| compound | symmetry | method | remark | energy of mixing from SrO and BaO in the Fm-3m structure [meV/atom] |
|---|---|---|---|---|
| tetragonal ordered Ba0.5Sr0.5O | P4/mmm, tetragonal | PBEsol | doubtful: the cell and its end members may not have kept one structure | 43.14 |